## Si(100)-2×1 fully covered by F-Si-Si-F dimers, one impact of a neutral 5 eV Cl atom, incident along the surface normal, aim point 0.1 Å from the topmost Si, trajectory 0.59 Å from F (1.5 Å above the top) and 0.10 Å from a top Si, T = 0 K
PBEsol on r2SCAN geometries results
remark: not checked against measurements; one trajectory, not a mean
residual energy change of the relaxed slab with the Cl and everything it emitted, at rest, versus the pristine slab and the isolated projectile: -2.20 eV

## α-quartz SiO2(0001) with a geminal silanol coverage of 9.7 nm⁻² after HF addition at 2.8 nm⁻², one impact of a neutral 50 eV Ar atom, incident along the normal, on a line that passes 1.49 Å from H 2.4 Å above the top and 1.65 Å from O 1.6 Å above the top, slab at 0 K
DFT (r2SCAN) results
remark: not checked against measurements; a longer run might end differently; one trajectory, not a mean
residual energy change of the relaxed slab with the Ar and everything it emitted, at rest, versus the pristine slab and the isolated projectile: 2.34 eV

## β-phase Si3N4(0001), clean and reconstructed, one impact of a neutral 25 eV N atom, incidence along the surface normal, lateral distance 1.78 Å to the N atom 0.8 Å below the top and 0.46 Å to the Si atom 1.9 Å below the top, slab temperature 0 K
DFT (r2SCAN) results
remark: not checked against measurements; one trajectory, not a mean
residual energy change of the relaxed slab with the N and everything it emitted, at rest, versus the pristine slab and the isolated projectile: -1.26 eV

## fluorinated (-111) surface of monoclinic HfO2 with 18.3 fluorine atoms per square nanometer, one impact of a neutral 5 eV F atom, incident along the surface normal, aim point 0.1 Å from the topmost Hf, trajectory 0.54 Å from F (1.8 Å above the top) and 0.10 Å from a top Hf, T = 0 K
PBEsol on r2SCAN geometries results
remark: not checked against measurements; one trajectory, not a mean
residual energy change of the relaxed slab with the F and everything it emitted, at rest, versus the pristine slab and the isolated projectile: -1.30 eV